| compound | case | functional | remark | result |
|---|---|---|---|---|
| amorphous Ga-Zn oxide (Ga:Zn = 1:5) | O atom (bonded to 4 Zn; 3.82 Å from the defect) at interstitial H (charge -1; as a hydroxyl; nearest metals Zn at 2.3 Å, Zn at 2.3 Å, Zn at 2.4 Å, Zn at 2.6 Å and Zn at 2.9 Å) | HSE06 on r2SCAN geometries | such values missed their lab check; a learned potential made the glass; it may ionize in a larger cell; metals trap two of the electrons, and in HSE06 such forms are almost never as stable as charge +1; includes a lasting rearrangement of the glass; the sign means little, as η is near 1 | NQCC C_Q for ¹⁷O -1.71 MHz |
| amorphous phase of In-Ga-Zn-O with 2:3:1 cation stoichiometry | O atom (bonded to 3 Ga at 1.85 to 1.96 Å), defect-free, quenched sample 3 | r2SCAN with semicore states | such values missed their lab check; a learned potential made the glass | NQCC C_Q for ¹⁷O 6.51 MHz |
| amorphous phase of In-Ga-Zn-O with 3:2:1 cation stoichiometry | O atom (bonded to 4 In; 2.73 Å from the defect) at an O vacancy (charge +2; the missing O was bonded to 4 In; nearest metals In at 2.2 Å, In at 2.4 Å, In at 2.5 Å, In at 2.5 Å and In at 3.0 Å) | DFT-r2SCAN | such values missed their lab check; a learned potential made the glass | NQCC C_Q for ¹⁷O 3.69 MHz; electric-field-gradient (EFG) asymmetry η 0.74 |
| amorphous Ga-Zn oxide (Ga:Zn = 2:1) | O atom (bonded to 2 Ga and 2 Zn at 1.87 to 2.14 Å), defect-free, quenched sample 7 | LAK on r2SCAN geometries | such values missed their lab check; a learned potential made the glass | NQCC C_Q for ¹⁷O 2.45 MHz |
| indium gallium oxide (amorphous, 1 In per 5 Ga) | O atom (bonded to 3 Ga; 3.12 Å from the defect) at interstitial H (charge -1; as H on metal; nearest metals Ga at 1.7 Å, Ga at 1.8 Å, Ga at 2.7 Å, Ga at 3.2 Å and Ga at 3.2 Å) | HSE06 on r2SCAN geometries | such values missed their lab check; a learned potential made the glass; usually not the lowest form at this charge | NQCC C_Q for ¹⁷O 4.26 MHz |
| a-InGaZnO4 (cooling rate 3 K/ps) | O atom (bonded to 1 In, 1 Ga and 2 Zn; to 1 In and 3 Zn without the defect; 2.91 Å from the defect) at an O vacancy with one H 2.1 Å away (charge -1; as H on metal; the missing O was bonded to 2 In, 1 Ga and 1 Zn; the metals nearest to the vacant site are In at 1.3 Å, In at 2.1 Å, Ga at 2.3 Å, Zn at 2.7 Å and Ga at 3.4 Å) | HSE06 on r2SCAN geometries | such values missed their lab check; a learned potential made the glass; metals trap two of the electrons, and in HSE06 such forms are almost never as stable as charge +1 | NQCC C_Q for ¹⁷O 2.56 MHz |
| amorphous phase of In-Ga-Zn-O with 3:1:1 cation stoichiometry | O atom (bonded to 1 In and 2 Ga; 3.79 Å from the defect) at interstitial H (charge -1; as H on metal; nearest metals Zn at 1.6 Å, Ga at 1.8 Å, In at 3.1 Å, In at 3.3 Å and In at 3.3 Å) | DFT-r2SCAN | such values missed their lab check; a learned potential made the glass; usually not the lowest form at this charge | NQCC C_Q for ¹⁷O 4.77 MHz; electric-field-gradient (EFG) asymmetry η 0.26 |
| indium gallium oxide (amorphous, 1 In per 1 Ga) | O atom (bonded to 2 In and 1 Ga; 3.84 Å from the defect) at an O vacancy holding two H (charge +2; as one H on metal and a hydroxyl; the missing O was bonded to 2 In and 2 Ga; nearest metals Ga at 2.0 Å, In at 2.3 Å, Ga at 2.3 Å, In at 3.0 Å and In at 3.3 Å) | LAK on r2SCAN geometries | such values missed their lab check; a learned potential made the glass | NQCC C_Q for ¹⁷O 4.58 MHz |
| indium gallium oxide (amorphous, 2 In per 1 Ga) | O atom (bonded to 3 In and 1 Ga; 3.20 Å from the defect) at an O vacancy (charge 0; the missing O was bonded to 2 In and 1 Ga; nearest metals Ga at 1.6 Å, In at 1.9 Å, In at 2.6 Å, Ga at 3.1 Å and In at 3.6 Å) | DFT-r2SCAN | such values missed their lab check; a learned potential made the glass | NQCC C_Q for ¹⁷O 2.71 MHz; electric-field-gradient (EFG) asymmetry η 0.72 |
| indium zinc oxide (amorphous, 1 In per 5 Zn) | O atom (bonded to 1 In and 3 Zn; 3.92 Å from the defect) at an O vacancy (charge 0; the missing O was bonded to 1 In and 3 Zn; nearest metals Zn at 1.7 Å, Zn at 1.9 Å, Zn at 2.0 Å, In at 2.6 Å and Zn at 3.1 Å) | HSE06 on r2SCAN geometries | such values missed their lab check; a learned potential made the glass; it may ionize in a larger cell | NQCC C_Q for ¹⁷O -2.38 MHz |
| gallium zinc oxide (amorphous, 5 Ga per 1 Zn) | O atom (bonded to 3 Ga; 3.48 Å from the defect) at an O vacancy (charge +2; the missing O was bonded to 3 Ga; nearest metals Ga at 2.0 Å, Ga at 2.1 Å, Ga at 2.7 Å, Ga at 2.9 Å and Ga at 3.3 Å) | HSE06 on r2SCAN geometries | such values missed their lab check; a learned potential made the glass; includes a lasting rearrangement of the glass | NQCC C_Q for ¹⁷O 4.02 MHz |
| indium zinc oxide (amorphous, 5 In per 1 Zn) | O atom (bonded to 3 In and 1 Zn at 2.04 to 2.24 Å), defect-free, quenched sample 5 | LAK on r2SCAN geometries | such values missed their lab check; a learned potential made the glass | NQCC C_Q for ¹⁷O 3.09 MHz |
| amorphous phase of In-Ga-Zn-O with 1:4:1 cation stoichiometry | O atom (bonded to 1 In and 2 Ga; 2.54 Å from the defect) at an O vacancy holding one H (charge -1; as H on metal; the missing O was bonded to 1 In and 3 Ga; nearest metals Ga at 1.8 Å, Ga at 2.0 Å, In at 2.5 Å, Ga at 2.5 Å and Ga at 3.1 Å) | LAK on r2SCAN geometries | such values missed their lab check; a learned potential made the glass; metals trap two of the electrons, and in HSE06 such forms are almost never as stable as charge +1 | NQCC C_Q for ¹⁷O 5.49 MHz |
| amorphous phase of In-Ga-Zn-O with 1:2:1 cation stoichiometry | O atom (bonded to 3 Ga; 3.68 Å from the defect) at interstitial H (charge +1; as a hydroxyl; nearest metals Ga at 2.3 Å, In at 2.6 Å, Ga at 2.8 Å, Ga at 2.8 Å and Ga at 2.9 Å) | DFT-r2SCAN | such values missed their lab check; a learned potential made the glass | NQCC C_Q for ¹⁷O 6.41 MHz; electric-field-gradient (EFG) asymmetry η 0.07 |
| amorphous phase of In-Ga-Zn-O with 4:2:3 cation stoichiometry | O atom (bonded to 3 In and 1 Zn; 3.45 Å from the defect) at an O vacancy (charge 0; the missing O was bonded to 2 In and 1 Zn; nearest metals In at 1.8 Å, Zn at 2.0 Å, In at 2.1 Å, In at 3.5 Å and Ga at 3.5 Å) | HSE06 on r2SCAN geometries | such values missed their lab check; a learned potential made the glass | NQCC C_Q for ¹⁷O 1.80 MHz |
| amorphous phase of In-Ga-Zn-O with 1:3:2 cation stoichiometry | O atom (of a hydroxyl; neighbours Ga at 1.95 Å (which has 4 O), Zn at 2.00 Å (5 O), Zn at 2.22 Å (4 O); H at 1.003 Å; 1.0 Å from the defect) at interstitial H (charge +1; as a hydroxyl; nearest metals Ga at 2.3 Å, Zn at 2.4 Å, Zn at 2.5 Å, Zn at 2.7 Å and Ga at 2.9 Å) | HSE06 on r2SCAN geometries | such values missed their lab check; a learned potential made the glass; includes a lasting rearrangement of the glass; the sign means little, as η is near 1 | NQCC C_Q for ¹⁷O -3.52 MHz; electric-field-gradient (EFG) asymmetry η 0.90 |